With N12, we obtain for the AlInP2(110) surface (I-42d) (6.0 Å thin film) a surface energy σ of 0.81 J m⁻². With DFT-r2SCAN, we obtain for the V_Co^{0} defect (next to 6 Co and 6 Ni) in Ni2Co7 (P-31m) (simulation box of 27 atoms) a mean outward displacement of first-shell atoms from the defect site of -0.010 Å and a maximum host-atom displacement Δr_max of 0.014 Å.